Calculated properties

Calculations on aqueous [GaCl2(H2O)4]⁺ (octahedral, singlet) with ωB97M-V/SMD//B3LYP-D4 with no outer waters yield a Wiberg bond order of the Ga–Cl bond of 0.73 and a Wiberg bond order between Ga and coordinated water of 0.35.

With ωB97X-D3(BJ), we obtain for gaseous InMe2Ph (name: dimethyl(phenyl)indium) a q_Hirshfeld(In) of 0.59 e, a Hirshfeld fragment charge per coordinated methyl group of -0.19 e and a Hirshfeld charge on the phenyl ligand of -0.21 e.

Calculations on the gas-phase dissociative electron attachment e⁻ + Ga(NEt2) → Ga⁻ + NEt2 with ωB97M-V//ωB97X-D3(BJ) (remark: not checked against measurements; an atom's spin-orbit lowering may be too small) yield a thermochemical threshold at 0 K of 2.86 eV.

Calculations on cation-deficient wurtzite AlN with 4.17% of cation sites vacant to compensate Hf on 12.5% of cation sites (zero stress, one Al40Hf6N48 special quasirandom structure (SQS)) with DFT (PBEsol) yield an open-circuit LA velocity along c, vL^D of 8.03 km/s.